- gaseous SnCl(OH)2, name: chlorodihydroxotin: ωB97M-V//ωB97X-D3(BJ) Sn(5s) character of the attached electron's orbital at the anion's equilibrium geometry 33 %, Sn(5p) character of the attached electron's orbital at the anion's equilibrium geometry 26 %, O(2p) character of the attached electron's orbital at the anion's equilibrium geometry 22 %, Cl(3p) character of the attached electron's orbital at the anion's equilibrium geometry 13 %, RMS radius of the excess-electron orbital in the relaxed anion 2.0 Å